Task: estimate the r2SCAN-D4//ωB97X-D3(BJ) result for the FCO⁺ + FCO + 2e⁻ channel in electron ionization of gaseous (COF)₂ (parent molecule: oxalyl fluoride).
Answer: thermodynamic threshold energy at 0 K 12.95 eV

Task: estimate the PBE0-D3(BJ)//ωB97X-D3(BJ) result for the gas-phase dissociative ionization e⁻ + GeCl3(OtBu) → GeCl2(OtBu)⁺ + Cl + 2 e⁻ (remark: not checked against measurements).
Answer: thermodynamic threshold energy at 0 K 11.51 eV

Q: What does r2SCAN-D4//ωB97X-D3(BJ) give for the gas-phase dissociative electron attachment e⁻ + RhCp(CNMe) → Rh(CNMe)⁻ + Cp (CNMe: methyl isocyanide) (remark: not checked against measurements; a ground state's spin is unsure)?
A: The thermodynamic threshold energy at 0 K is 2.04 eV.

Q: What does r2SCAN-D4//ωB97X-D3(BJ) give for the gas-phase ion-pair formation e⁻ + SiMe2(SiH3) → SiMe2⁺ + SiH3⁻ + e⁻ (remark: not checked against measurements)?
A: The thermodynamic threshold energy at 0 K is 8.67 eV.